First-principles data

According to DFT (LDA), SiSSe in No. 156 has an atomic volume of 19.0 Å³/atom.

According to WC, CoRu2Ni in P-6m2 (on the lattice of MoRu2Ni) has an electronic DOS in a window of about ±0.2 eV centered on the Fermi energy of 1.695 states/eV per atom, a mean Fermi velocity ⟨vF⟩ of 2.372 10⁵ m/s and a largest atomic spin magnetic moment of 0.000 Bohr magnetons.

At the GFN1-xTB (tight binding) level, Pb6CdZnSe8 in No. 10 (biaxial ε∥ = -3%, (001) plane) shows an E_strained − E_unstrained of 11.26 meV per atom and a mean biaxial stress (tension positive) of -2.474 GPa.

At the r²SCAN+D3(BJ) level, Al2NAs in P3m1 shows an atomic volume of 14.4 Å³/atom.

According to SevenNet-l3i5 (machine-learned potential), Bi in Im-3m has an energy difference ΔE with respect to the Pm-3m phase of 85.27 meV per atom.

According to MACE-MPA-0+D3(BJ) (machine-learned potential), Al3B5N8 in No. 38 has a formation energy from the elements of -1.00 eV/atom.

According to LAK, a free-standing 2D crystal of GeSSe (in-plane strain: +2%, biaxial) (remark: doubtful) has a CBM depth below vacuum of 5.95 eV.

According to DFT-r2SCAN, a free-standing 2D crystal of Bi3GaSe3Te3 has a computed Eg of 0.72 eV.

According to HSE06@PBE, Zn2SeTe in P-4m2 (+1% uniaxial strain along [110]) has a computed smallest valence-to-conduction band gap at the same k-point of 1.670 eV. Experiment gives unstrained ZnSe0.5Te0.5 (alloy, F-43m) a band gap of 2.12 eV.

According to DFT-PBEsol, RuCoSi4 in R-3m has an atomic volume of 13.6 Å³/atom.

According to r²SCAN+D3(BJ), Nb2Mo2S5Se3 in P3m1 (+2.4% biaxial strain in the (0001) plane, other dimensions held) has an average nearest-neighbour interatomic distance of 2.499 Å, a d_min(S–first shell) of 2.454 Å and a longest S bond length in the first coordination shell of 2.462 Å.

According to MACE-MPA-0 (machine-learned potential), Co3Pd2Ni3 in Pm (+2% biaxial strain in the (001) plane) has an E_strained − E_unstrained of 10.20 meV per atom and a mean biaxial stress (tension positive) of 6.276 GPa.